Simulation summary

| crystal | system | theory | remark | result |
|---|---|---|---|---|
| AlN (aluminum nitride) | interstitial N next to Al-site Si, charge -1, spin 1/2, about C1 symmetry, nucleus: Al with 5 N at 1.92 to 2.08 Å, 2.94 Å from the atom with the most spin | DD-PBE0 on HSE06 geometries | this charge is never the stable one | ²⁷Al nuclear quadrupole coupling constant (NQCC) -2.21 MHz; atomic spin population (Voronoi partitioning) 0.011 electrons |
| corundum (alumina) | Al-site Mg next to Al-site C, charge -1, spin 1/2, about C1 symmetry, nucleus: Al with 6 O at 1.82 to 2.12 Å, 3.18 Å from the atom with the most spin | r²SCAN on HSE06 geometries | - | ²⁷Al nuclear quadrupole coupling constant (NQCC) 5.23 MHz; atomic spin population (Voronoi partitioning) 0.010 electrons |
| cubic yttrium oxide | interstitial H atom next to Y-site Al, charge +2, spin 1/2, on the Y site with 6 O at a mean 2.28 Å, about C1 symmetry, nucleus: Al with 4 O at 1.80 to 1.82 Å, part of the defect, 3.09 Å from the atom with the most spin | r²SCAN on HSE06 geometries | the sign means little, as η is near 1 | ²⁷Al nuclear quadrupole coupling constant (NQCC) 5.68 MHz |